First-principles data

compound	space group	case	theory	result
CoNi2Ga3	P4/mmm	at 4 GPa	OFR2	N(E) within ~0.2 eV of EF 0.504 states/eV per atom
SrCdH2O2F2	Pm	-	RPA@r2SCAN	enthalpy of formation -2.19 eV atom⁻¹